Simulation summary

Calculations on a neutral gallium-site vacancy (next to 3 As and 1 P) in GaIn$_{2}$PAs$_{2}$ (P3m1) (48 atoms per supercell) with r²SCAN yield an average outward relaxation of the first-neighbor shell around the defect of -0.061 Å and a maximum change in position of a host atom of 0.305 Å. With r²SCAN, we obtain for a neutral palladium-site vacancy (site 4 of 4) in Pd$_{9}$ZrSb$_{2}$ (P4/mmm) (24 atoms per supercell) an average outward relaxation of the first-neighbor shell around the defect of -0.036 Å and a maximum change in position of a host atom of 0.111 Å.